DFT results

monoclinic ordered In0.5GaAl0.5O3 in C2/c by Boltzmann equation in r2SCAN → share of the lattice thermal conductivity that is tunnelling between modes at 300 K by the Boltzmann equation in r2SCAN 3.00 %, ratio of the lattice thermal conductivity in r2SCAN at 300 K in the best direction to that in the worst 1.62, lattice thermal conductivity in r2SCAN at 300 K in the worst direction 10.37 W/(m K), mean width of the phonons, as a share of their frequency, in r2SCAN at 300 K 1.2 %, mean lattice thermal conductivity at 300 K by the Boltzmann equation in r2SCAN 13.18 W/(m K)
CuHg2AlSe4 in I-4, temperature: 300, mass of: Hg, mass: 112.4 by Boltzmann equation in the hybrid HSE06, with Hg's mass set to 112.4 → share of the lattice thermal conductivity that is tunnelling between modes at 300 K by the Boltzmann equation in HSE06, with one element's mass changed 7.29 %, share of the heat-carrying phonons' scattering that is by four-phonon collisions at 300 K by the Boltzmann equation in HSE06, with one element's mass changed 26.8 %, free path beyond which half of the heat is carried at 300 K by the Boltzmann equation in HSE06, with one element's mass changed 111.3 nm, lattice thermal conductivity along a at 300 K by the Boltzmann equation in HSE06, with one element's mass changed 1.51 W/(m K), lattice thermal conductivity along b at 300 K by the Boltzmann equation in HSE06, with one element's mass changed 1.51 W/(m K), lattice thermal conductivity along c at 300 K by the Boltzmann equation in HSE06, with one element's mass changed 1.49 W/(m K)